First-principles data

* BiFe2AlO6 in R3, -1.6% biaxial strain in the (0001) plane: SCAN (remark: doubtful) mean electron effective mass 1.82 m_e
* rhombohedral ScIn2GaO6 in R3: PBE mean electron effective mass 0.28 m_e
* orthorhombic HfZr2O6 in Immm, external pressure of 8 GPa: PBEsol mean electron effective mass 0.76 m_e
* MgZn3S4 in Pmm2, +1% biaxial strain in the (001) plane: PBE mean electron effective mass 0.19 m_e